Q: What does LAK ΔSCF on r²SCAN geometries give for InGaZnO4 (amorphous, quench rate = 3 K/ps) (quenched, defect-free, sample ID 8) (remark: such values missed their lab check; a learned potential made the glass)?
A: The shift in the average binding-energy separation (O 1s minus In 3d) with respect to crystalline In2O3 is -0.01 eV, the Δ[E_B(O 1s) − E_B(Ga 2p)] (mean binding energies, relative to crystalline β-Ga2O3) is -0.29 eV and the shift in the average binding-energy separation (O 1s minus Zn 2p) with respect to crystalline ZnO is -0.45 eV.